DFT results

the reaction CH3C(O)2CHC(CH3)O* → acac* + O* on Ru(10-15), acac: acetylacetonate; optB88-vdW//rev-vdW-DF2 (remark: the same calculation in rev-vdW-DF2 missed its lab check); activation barrier relative to the adsorbed reactant 0.50 eV
the reaction Mo(EtCp)* → Mo(cyclo[C(CH2CH2)CHCHCHCH])* + H* on Mo(110); optB88-vdW//rev-vdW-DF2 (remark: the same calculation in rev-vdW-DF2 missed its lab check); activation barrier relative to the adsorbed reactant 0.76 eV
reaction cod* → cyclo[CCH2CH2CHCHCH2CH2CH]* + H* on Rh(211), cod: 1,5-cyclooctadiene; r2SCAN+rVV10//rev-vdW-DF2 (remark: the same calculation in rev-vdW-DF2 missed its lab check; the slab's lower magnetic state isn't used); activation barrier relative to the adsorbed reactant 0.39 eV; E_TS − E(gas-phase reactant) -2.77 eV